formula & symmetry & case & method & remark & result \\
\hline
rearranged form of amorphous SiO2 with F & - & one impact of a neutral 25 eV Ar atom, incident along the normal, aimed at a point 0.1 Å from the middle of the widest gap between the top atoms, on a line that passes 1.84 Å from F 0.5 Å below the top and 1.56 Å from O 1.2 Å below the top, slab at 0 K, depths below the host's highest atom, negative above it & r2SCAN molecular dynamics & the total energy wasn't well conserved; one trajectory, not a mean; a learned potential made the glass & kinetic energy of the slab (at 39.8 fs) 3.43 eV; kinetic energy of the slab (at 47 fs) 2.53 eV; kinetic energy of the slab (at 55.6 fs) 5.83 eV; kinetic energy of the slab (at 118 fs) 9.09 eV; kinetic energy of the slab (at 224.2 fs) 7.68 eV; kinetic energy of the slab (at 335.9 fs) 7.28 eV \\
zinc-blende GaP & F-43m & In on Ga's site, neutral, 1e20 defects/cm³ & HSE06 (partly with r2SCAN force constants) + T-matrix and Boltzmann transport & the same calculation in r2SCAN missed its lab check & mean phonon-defect scattering rate from the mass change alone (0.5 THz) 0.0038 ns⁻¹; mean phonon-defect scattering rate from the mass change alone (1 THz) 0.075 ns⁻¹; mean phonon-defect scattering rate from the mass change alone (1.5 THz) 0.57 ns⁻¹; mean phonon-defect scattering rate from the mass change alone (2 THz) 3.9 ns⁻¹; mean phonon-defect scattering rate from the mass change alone (3 THz) 30 ns⁻¹ \\